diplatinum silicide (Pt2Si) [P-62m] (+2.4% uniaxial strain along [0001]) was studied in LDA (VWN), where its computed band gap equals 0.00 eV.